Calculations on C40 CrSi₂ (P6₂22) with r2SCAN meta-GGA yield a mean longitudinal polar phonon of 58 meV.
With r2SCAN meta-GGA, we obtain for ZnSc2GeO6 (R3) a mean longitudinal polar phonon of 76 meV.
With r2SCAN meta-GGA, we obtain for CuAu-ordered AlGaN₂ a mean longitudinal polar phonon of 100 meV.
With r2SCAN+rVV10 and r2SCAN, we obtain for SnMgBa₂S₅ (Cmc2₁) a mean longitudinal polar phonon of 29 meV.
Calculations on chalcopyrite SnZnN₂ with r2SCAN meta-GGA yield a mean longitudinal polar phonon of 73 meV.
Calculations on PbSe (Cmcm) with r2SCAN+rVV10 and r2SCAN yield a mean longitudinal polar phonon of 16 meV.
With r2SCAN meta-GGA, we obtain for BiGaPt₂Zr₂ (I-42d) a mean longitudinal polar phonon of 23 meV.
Calculations on AlCdSbSe (R3m) with r2SCAN+rVV10 and r2SCAN yield a mean longitudinal polar phonon of 26 meV.